When a neutral missing strontium atom in Sr2ZrRuO6 (I4/m, no. 87) (30-atom cell) is calculated with HSE06, the net magnetic moment of the simulation cell (spin only) is 8 μB and the largest local magnetic moment (spin contribution) is 1.494 μB.